1. Ir2Nb2GeSi (Pm): r2SCAN meta-GGA Ge 4p PDOS per atom integrated over occupied states 3.0, DOS-weighted average of E − E_VBM over occupied Ge 4p states -3.07 eV, Si 3p PDOS per atom integrated over occupied states 3.0, DOS-weighted average of E − E_VBM over occupied Si 3p states -3.08 eV
2. La2ZnO2 (I4/mmm): r2SCAN meta-GGA La 5d PDOS per atom integrated over occupied states 1.5, band center ε_5d − E_F of occupied La states -3.98 eV, La 4f PDOS per atom integrated over occupied states 0.2, band center ε_4f − E_F of occupied La states -3.72 eV, Zn 3d PDOS per atom integrated over occupied states 10, band center ε_3d − E_F of occupied Zn states -7.51 eV
3. PtMnSr2O6 (I4/m): r2SCAN+U Mn 3d PDOS per atom integrated over occupied states 4.8, band center ε_3d − E_F of occupied Mn states -4.34 eV, Pt 5d PDOS per atom integrated over occupied states 7.5, band center ε_5d − E_F of occupied Pt states -4.21 eV, O 2p PDOS per atom integrated over occupied states 5.1, band center ε_2p − E_F of occupied O states -3.03 eV
4. Ga4PtRh3La2 (P-4m2): r2SCAN meta-GGA Pt 5d PDOS per atom integrated over occupied states 8.9, band center ε_5d − E_F of occupied Pt states -3.82 eV, Ga 4s PDOS per atom integrated over occupied states 1.1, band center ε_4s − E_F of occupied Ga states -6.90 eV, Ga 4p PDOS per atom integrated over occupied states 2.0, band center ε_4p − E_F of occupied Ga states -3.08 eV
5. LaCu2Al (P63/mmc): r2SCAN meta-GGA Al 3p PDOS per atom integrated over occupied states 2.7, band center ε_3p − E_F of occupied Al states -2.52 eV
6. GaFe3Ge2 (P6/mmm): r2SCAN meta-GGA Ge 4s PDOS per atom integrated over occupied states 1.4, band center ε_4s − E_F of occupied Ge states -9.28 eV, Ge 4p PDOS per atom integrated over occupied states 2.9, band center ε_4p − E_F of occupied Ge states -4.02 eV
7. C10H2F6 (P21/c): r2SCAN+rVV10 C 2p PDOS per atom integrated over occupied states 2.3, DOS-weighted average of E − E_VBM over occupied C 2p states -5.91 eV, H 1s PDOS per atom integrated over occupied states 0.6, DOS-weighted average of E − E_VBM over occupied H 1s states -6.65 eV, F 2p PDOS per atom integrated over occupied states 5.1, DOS-weighted average of E − E_VBM over occupied F 2p states -6.64 eV
8. C14H12Cl4Sn (C2/c): r2SCAN+rVV10 Cl 3p PDOS per atom integrated over occupied states 5.3, DOS-weighted average of E − E_VBM over occupied Cl 3p states -2.93 eV
9. Sr4Te2SeS (P2/m): r2SCAN+rVV10 S 3p PDOS per atom integrated over occupied states 5.4, DOS-weighted average of E − E_VBM over occupied S 3p states -1.94 eV
10. Ba2MgIn3Sn4 (P-4m2): r2SCAN meta-GGA Ba 5p PDOS per atom integrated over occupied states 6.0, band center ε_5p − E_F of occupied Ba states -14.71 eV, In 5s PDOS per atom integrated over occupied states 1.2, band center ε_5s − E_F of occupied In states -6.08 eV, In 5p PDOS per atom integrated over occupied states 2.2, band center ε_5p − E_F of occupied In states -3.70 eV
11. BaInSn (P63/mmc): r2SCAN meta-GGA Sn 5s PDOS per atom integrated over occupied states 1.5, band center ε_5s − E_F of occupied Sn states -7.48 eV, Sn 5p PDOS per atom integrated over occupied states 3.3, band center ε_5p − E_F of occupied Sn states -2.23 eV
12. GaPd4Ba4 (P42/n): r2SCAN meta-GGA Ba 5p PDOS per atom integrated over occupied states 6.0, band center ε_5p − E_F of occupied Ba states -14.07 eV, Pd 4d PDOS per atom integrated over occupied states 9.6, band center ε_4d − E_F of occupied Pd states -2.79 eV, Ga 4s PDOS per atom integrated over occupied states 1.5, band center ε_4s − E_F of occupied Ga states -6.18 eV